First-principles data

At the PBEsol on r²SCAN geometries level, Al interstitial in a-Ta50C25N25 (relaxation started from the biggest holes in the network, averaged over sites) (remark: the same calculation in r2SCAN missed its lab check; a learned potential made the glass; the glass settled further at some sites; single hops understate the barrier to diffusion) shows a barrier of the easiest single hop of 1.92 eV and a solution energy at the easiest hop's saddle (against bulk Al) of 1.85 eV. According to transition-state theory on r²SCAN+rVV10, the etch step (*O)2TiF2 + H2O(g) → (*O)TiF2(OH) + *OH (H2O breaking the Ti-O back bond; once the site has reacted with 1 HF; Ti in place of the reacting Si atom; the site also has a dative bond to *OH) on hydroxylated α-cristobalite SiO2(101) (4.9 OH/nm², single silanols) (cell area 1.63 nm²) (remark: this method missed its lab check on barriers) has a log10 of the rate of crossing the barrier in s⁻¹ (from the gas at 1 Torr, per free site, 250 °C) of -0.3, a log10 of the rate of crossing the barrier in s⁻¹ (from the gas at 1 Torr, per free site, 600 °C) of 0.6, a log10 of the rate constant of crossing the barrier in s⁻¹ (from the adsorbed state, 25 °C) of -3.0, a log10 of the rate constant of crossing the barrier in s⁻¹ (from the adsorbed state, 250 °C) of 3.5 and a log10 of the rate constant of crossing the barrier in s⁻¹ (from the adsorbed state, 600 °C) of 7.0. At the r²SCAN level, an O atom (bonded to 3 Ga; to 2 Ga and 1 Zn without the defect; 1.89 Å from the defect) at an O vacancy (charge +2; the missing O was bonded to 1 In and 2 Ga; nearest metals Ga at 1.9 Å, Ga at 2.0 Å, In at 2.6 Å, In at 3.0 Å and Zn at 3.5 Å) in amorphous InGaZnO4 with a low mass density of 5.24 g cm⁻³ (remark: not checked against measurements; a learned potential made the glass; without the cell's charged background, about 0.2 eV higher per unit of positive charge; with the core hole its sign may differ) shows an initial-state O 1s binding-energy shift (relative to its element's mean in the defect-free film) of 0.88 eV and an initial-state O 1s binding-energy shift (relative to the same atom without the defect) of 1.22 eV. According to GGA-PBEsol, Rh_2 cluster on hydroxylated α-Al2O3(0001) with 15.3 bridging OH groups per nm² (lowest-lying isomer found, unreacted with the support) (remark: the same calculation in r2SCAN+rVV10 missed its lab check) has a binding energy per atom against isolated adatoms (positive if bound) of 1.04 eV, an energy to detach one atom as an isolated adatom of 2.08 eV, an energy per atom relative to the bulk metal of 4.09 eV and a binding energy per atom against free atoms (positive if bound) of 2.58 eV. According to HSE06-D3(BJ)//r²SCAN+rVV10, the etch step (*Si)SiBr3 + Br2(g) → *SiBr + SiBr4(g) (Br2 breaking the last Si-Si back bond) on Si(111):H with one H per top Si (1.15 nm² supercell) (remark: r2SCAN+rVV10 missed its lab check on barriers; a lower path may exist) has an activation barrier (from the adsorbed state) of 1.58 eV, a transition-state energy (relative to the separated reactants) of 1.15 eV, a reverse barrier (from the adsorbed products) of 3.71 eV and an overall barrier (largest rise from any state to a later one, desorption included) of 1.58 eV. At the transition-state theory on rev-vdW-DF2//r²SCAN+rVV10 level, bis(ethylcyclopentadienyl)ruthenium adsorbed on a full inhibitor layer of trimethoxy(propyl)silane (bound by Si(nPr)(OMe)3 + H* → SiC5H13O2* + CH4O; 2.3 per nm²) on hydroxylated (-111) surface of monoclinic ZrO2, with 4.5 bridging OH groups per nm² (surface cell area 1.33 nm²) (remark: not checked against measurements; with estimated vibrations) shows a log10 of the rate constant of molecular desorption in s⁻¹ (150 °C) of 12.8. According to r²SCAN, an O atom (bonded to 2 Ga and 1 Zn; 3.36 Å from the defect) at interstitial H (charge +1; as a hydroxyl; nearest metals Zn at 2.2 Å, Zn at 2.4 Å, Ga at 2.4 Å, Zn at 2.5 Å and Zn at 2.5 Å) in amorphous mixed oxide of indium, gallium and zinc in the atomic proportions 1:3:2 (remark: not checked against measurements; a learned potential made the glass; without the cell's charged background, about 0.2 eV higher per unit of positive charge; with the core hole its sign may differ) has an initial-state O 1s binding-energy shift (relative to its element's mean in the defect-free film) of 0.42 eV and an initial-state O 1s binding-energy shift (relative to the same atom without the defect) of 0.00 eV. According to transition-state theory on CCSD(T)//PBE0-D3(BJ), the gas-phase reaction RhCp(CO)2 + H2 → RhH(CO)2 + CpH (remark: not checked against measurements; the saddle lies below the separated products; oxidative addition wasn't searched) has a log10 of the rate per molecule in s⁻¹ under 100 Pa of the co-reactant (200 °C) of -13.7, a log10 of the rate per molecule in s⁻¹ under 100 Pa of the co-reactant (300 °C) of -10.6 and a log10 of the rate per molecule in s⁻¹ under 100 Pa of the co-reactant (400 °C) of -8.4. According to PBEsol (partly with r²SCAN force constants) + T-matrix and Boltzmann transport, Pt on Si's site in 4H-SiC in P63mc (4H polytype, hexagonal (h) Si site, charge -1, 3 unpaired electrons, no free-carrier scattering, 1e20 defects/cm³) (remark: the same calculation in r2SCAN missed its lab check on dopants that give free carriers; the defect's scattering is probably a little low; leaves out scattering by the defect's spin or reorientation; from a small supercell, whose images affect the defect strongly) has a lattice thermal conductivity at 300 K (perpendicular to c) of 132 W/(m K) and a lattice thermal conductivity at 300 K (along c) of 118 W/(m K). According to HSE06 (relaxed in HSE06), an O vacancy in amorphous In-Ga-Zn oxide (In:Ga:Zn = 1:1:2) (162-atom sample no. 1, Fermi level at the conduction band minimum, against ½O2) (remark: a learned potential made the glass; not checked against measurements) has a formation energy at the most stable site (charge 0) of 2.13 eV. At the optB88-vdW//r²SCAN+rVV10 level, the reaction Ru(tmm)(CO)3 → Ru(tmm)(CO)2* + CO (Ru(tmm)(CO)3 = tricarbonyl(trimethylenemethane)ruthenium) at a full inhibitor layer of butanethiol (bound by BuSH + OH* → C4H9S* + H2O; 3.1 per nm²), less one molecule per cell, on amorphous Ta2O5 film surface with an areal OH density of 4.7/nm² (surface cell area 1.27 nm²) (remark: not checked against measurements; an unconfirmed saddle; one patch of a glass that a learned potential made; the slab has a lower form) shows a transition-state energy (relative to the separated reactants) of 0.94 eV, an activation barrier (from the adsorbed state) of 2.19 eV and a shift of the transition-state energy by the inhibitor (inhibited less uninhibited surface, each at its best site) of 0.40 eV. According to r²SCAN+rVV10, the reaction Mo(CO)6 → Mo(CO)5* + CO at a full inhibitor layer of butanoic acid (bound by nPrCOOH + NH2* → C4H7O2* + NH3; 4.3 per nm²), less one molecule per cell, on amorphous Si3N4 with 4.3 NH2 and 4.3 NH per 100 Å² of surface (surface cell area 1.16 nm²) (remark: not checked against measurements; an unconfirmed saddle; its edge-sharing tetrahedra may be unusually reactive; one patch of a glass that a learned potential made; the slab has a lower form) has a transition-state energy (relative to the separated reactants) of 1.06 eV, an activation barrier (from the adsorbed state) of 1.71 eV and a shift of the transition-state energy by the inhibitor (inhibited less uninhibited surface, each at its best site) of 0.52 eV. At the a collision-limit estimate on ωB97M(2)//PBE0-D3(BJ) level, the gas-phase reaction [AlMe2(NMe2)]2 → 2 AlMe2(NMe2) (remark: not checked against measurements) shows a log10 of an upper bound on the high-pressure rate constant in s⁻¹ (200 °C) of -4.2, a log10 of an upper bound on the high-pressure rate constant in s⁻¹ (300 °C) of 0.0 and a log10 of an upper bound on the high-pressure rate constant in s⁻¹ (400 °C) of 2.9. At the r²SCAN level, an O atom (bonded to 1 In and 2 Ga; 2.75 Å from the defect) at an O vacancy holding two H (charge 0; as two H on metals; the missing O was bonded to 2 In, 1 Ga and 1 Zn; nearest metals In at 1.8 Å, Ga at 2.1 Å, Zn at 2.4 Å, In at 2.4 Å and In at 3.4 Å) in amorphous mixed oxide of indium, gallium and zinc in the atomic proportions 2:3:1 (remark: such values missed their lab check; a learned potential made the glass) shows a quadrupole coupling C_Q of ¹⁷O of 4.85 MHz and a field-gradient asymmetry η of 0.42. According to rev-vdW-DF2, C on B's site beside a vacancy of N in free-standing monolayer h-BN (remark: an unsure charge correction; such values missed their lab check) has a transition level above valence band (-1/-2) of 5.22 eV and a transition level relative to the vacuum level (-1/-2) of -0.76 eV. At the LAK level, YNi2Al3 in P6/mmm, no. 191 (r²SCAN geometry) shows a product ρλ of resistivity and mean free path (constant mean free path, along a) of 19.9 ×10⁻¹⁶ Ω m², a product ρλ of resistivity and mean free path (constant mean free path, along c) of 14.2 ×10⁻¹⁶ Ω m² and a product ρλ of resistivity and mean free path (constant mean free path, from the conductivity's mean over directions) of 17.5 ×10⁻¹⁶ Ω m². According to LAK on r²SCAN geometries, a Ga atom (bonded to 5 O; 3.59 Å from the defect) at an O vacancy holding one H (charge -1; as H on metal; the missing O was bonded to 3 Ga; nearest metals Ga at 1.6 Å, Ga at 1.9 Å, Ga at 2.4 Å, Ga at 3.2 Å and Ga at 3.5 Å) in Ga2O3 (amorphous) (remark: such values missed their lab check; a learned potential made the glass; metals trap two of the electrons, and in HSE06 such forms are almost never as stable as charge +1) has a quadrupole coupling C_Q of ⁷¹Ga of -28.8 MHz. At the ωB97M-V//r²SCAN+rVV10 with a CCSD(T) cluster correction level, the reaction BH3(g) → BH2* + H* (dissociative adsorption) at the two atoms of one dimer (bare Ge and bare Ge) on otherwise H-terminated Si(001)-(2×1) (2.36 nm² supercell) (remark: r2SCAN+rVV10 missed its lab check on barriers) shows an activation barrier (from the adsorbed state) of 0.00 eV, a transition-state energy (relative to the separated reactants) of -1.54 eV and a reverse barrier of 0.15 eV. At the detailed balance with unit sticking on optB88-vdW//rev-vdW-DF2 level, H2O on the (111) surface of molybdenum (remark: the same calculation in rev-vdW-DF2 missed its lab check on binding energies) shows a log10 of the desorption rate constant in s⁻¹ (200 °C) of 7.4, a log10 of the desorption rate constant in s⁻¹ (300 °C) of 8.7 and a log10 of the desorption rate constant in s⁻¹ (400 °C) of 9.5. According to one-shot HSE06 on r²SCAN+rVV10 orbitals and geometries, a Pca2_1 Hf0.5Zr0.5O2 (001) slab in vacuum (6 cation layers) (polar axis along [001], Hf and Zr ordered in alternate layers, 1×2 supercell, F⁻ adsorbates (positive face) paired with substitutional F_O (negative face), 1 of each per 53 Å²) (remark: not checked against measurements; includes the effect of the field from its faces' net charge; rough, as the bare film leaves this phase) has an energy change from the bare film (per pair of charges put on the faces, taking up HF and giving off H2O, negative if favorable) of -0.523 eV. At the r²SCAN with spin–orbit coupling + Boltzmann transport with a constant mean free path level, Mg3Au in P63cm, no. 185 (r²SCAN geometry) (remark: the same calculation in r2SCAN missed its lab check; a component's sign depends on the scattering that is assumed; may not be converged) shows an ordinary weak-field Hall coefficient at 295 K (negative if electron-like) (field along a) of 1.53 ×10⁻¹⁰ m³/C, an ordinary weak-field Hall coefficient at 295 K (negative if electron-like) (field along c) of 1.64 ×10⁻¹⁰ m³/C and an ordinary weak-field Hall coefficient at 295 K (negative if electron-like) (averaged over directions) of 1.57 ×10⁻¹⁰ m³/C. According to RPBE on rescaled rev-vdW-DF2 geometries, F in place of one Ti atom in the top plane of the Si/Ti-terminated C54-TiSi2(131) surface (cell edges a₀ < b₀ < c₀, F sits off the site in the optimized structure) (remark: the same calculation in rev-vdW-DF2 missed its lab check on pure metals; metastable, as the impurity lies lower away from the site) has a substitution energy (F taken from gaseous HF minus ½ H2, Ti returned to solid Ti) of 0.80 eV. According to ωB97M-V//ωB97X-D3(BJ), H⁺ elimination from CH2Cl2⁺ in vacuum to yield CHCl2 (remark: not checked against measurements) has a dissociation energy at 0 K of 6.52 eV. According to RPBE//r²SCAN+rVV10, the ligand transfer F* + Sn(acac)2 → acac* + SnF(acac), which hands acac to a top Al atom (originally bonded to 5 F) on (11-20) facet of α-AlF3 (1.39 nm² supercell) (remark: not checked against measurements) has an adsorption energy before reaction (negative if bound) of -0.16 eV, a reaction energy (from the separated reactants to the separated products) of -1.19 eV, a reaction energy (from the separated reactants to the adsorbed products, before desorption) of 0.48 eV and a desorption energy of the gaseous product of -1.67 eV.